Calculated properties

r2SCAN+rVV10//rev-vdW-DF2 gives H atom on the mixed Al/Co-terminated CoAl(110) surface bearing 6.6 Al(CH3)/nm² (surface cell area 0.91 nm²) (remark: the same calculation in rev-vdW-DF2 missed its lab check on clean surfaces; the slab's lower magnetic state isn't used) a reaction energy of formation from gaseous H2 of -0.61 eV and an E_ads − E_ads(clean surface), positive if weaker of 0.24 eV.
optB88-vdW//rev-vdW-DF2 gives HCO adsorbed on the Ir(111) surface with 1.9 preadsorbed EtCp ligands per nm² (surface cell area 1.61 nm²) (remark: the same calculation in rev-vdW-DF2 missed its lab check on clean surfaces) a ΔE_form with CH4, H2O and H2 gases as the energy reference of 1.16 eV.
DFT-HSE06 gives the Si_C substitutional defect near the SiO2-on-4H-SiC polar-face interfaces (model 3) (3.0 Å into the 4H-SiC from interface 2, the C face, (000-1), of 4H-SiC against SiO2, at a site bonded to 4 Si, Fermi level at the VBM of 4H-SiC, against Si and graphite) (remark: one site in one model; not checked against measurements) a defect formation energy in charge state +2 of 3.90 eV, a defect formation energy in charge state +1 of 3.68 eV, a defect formation energy in charge state 0 of 4.07 eV and a defect formation energy in charge state -1 of 7.35 eV.
HSE06+D3(BJ) gives interstitial O near the interface of amorphous HfO2 on monolayer MoS2 (0.4 Å into the monolayer MoS2 from interface 1, bonded to 3 Hf at charge +1, bonded to 3 Hf at charge -2, Fermi level at the VBM of monolayer MoS2, against O2 molecules) (remark: one site in one model; includes a wider rearrangement of the stack; the defect moves or rebonds away from this site; not converged with the cell's size; not checked against measurements) a defect formation energy in charge state 0 of -0.75 eV.
HISS gives O vacancy in the vicinity of the a-Al2O3/a-HfO2 interface (depth 1.9 Å in a-HfO2 from interface 1, site with 3 Hf bonds, Fermi level at the a-HfO2 valence-band maximum, referenced to O2 molecules) (remark: one site in one model; not checked against measurements) a defect formation energy in charge state +1 of 2.35 eV, a defect formation energy in charge state 0 of 6.85 eV, a defect formation energy in charge state -1 of 12.06 eV and a defect formation energy in charge state -2 of 17.13 eV.
optB88-vdW//rev-vdW-DF2 predicts that CH3CHI adsorbed on the MeCp-precovered Rh(111) surface (1.9 MeCp/nm²) (surface cell area 1.57 nm²) (remark: the same calculation in rev-vdW-DF2 missed its lab check on clean surfaces; an adsorbed state may be short-lived) has a ΔE_form with CH4, HI and H2 gases as the energy reference of 1.11 eV.
optB88-vdW//rev-vdW-DF2 predicts that atomic H adsorbed on Ru(10-15) precovered with 1.2 dmpd per nm² (1.69 nm² cell, dmpd: 2,4-dimethylpentadienyl) (remark: the same calculation in rev-vdW-DF2 missed its lab check on clean surfaces) has a reaction energy of formation from gaseous H2 of -0.61 eV.
DFT-HSE06 predicts that O interstitial in amorphous Ga-Zn-O (Ga:Zn = 2:1) (at a site where it rests at charge 0 as a peroxide ion, with O bonded to Ga at 1.96 Å, Zn at 2.02 Å, and O bonded to Zn at 1.98 Å, Ga at 1.98 Å, Fermi level at the conduction band minimum, against ½O2) (remark: a learned potential made the glass; not checked against measurements, and a related check on crystals missed; one site in one model; includes a lasting rearrangement of the glass) has a formation energy in charge state -2 of -2.18 eV.
rev-vdW-DF2 gives cyclo[CH(CH3)CH2N(CH3)2SiHO] adsorbed on Ni(111) (remark: this method missed its lab check) a formation energy w.r.t. CH4(g), NH3(g), SiH4(g), H2O(g) and H2(g) of 1.40 eV.
HSE06 (relaxed in HSE06) gives Cl interstitial in amorphous In-Zn-O (In:Zn = 1:5) (at a site where it rests at charge -1 as a chloride ion, with Cl bonded to Zn at 2.44 Å, Zn at 2.57 Å, Zn at 2.76 Å, In at 2.76 Å, Fermi level at the conduction band minimum, against ½Cl2) (remark: a learned potential made the glass; not checked against measurements; one site in one model) a formation energy in charge state -1 of -0.21 eV.
rev-vdW-DF2 gives Cu(C2H5) on the Al/Cu-terminated (101) facet of the θ phase of CuAl2 (remark: this method missed its lab check) a formation energy E_f with respect to solid copper and gaseous CH4 and H2 of 1.21 eV.
HSE06 (relaxed in HSE06) gives interstitial F in amorphous Ga-Zn oxide (Ga:Zn = 5:1) (at a site where it rests at charge -1 as a fluoride ion, with F bonded to Ga at 1.94 Å, Ga at 1.96 Å, Fermi level at the conduction band minimum, against ½F2) (remark: a learned potential made the glass; not checked against measurements; one site in one model) a formation energy in charge state -1 of -3.57 eV.